Computed values

PBE gives Ir₂WTiO₈ (space group Pm, monoclinic) a formation energy of -1.62 eV/atom.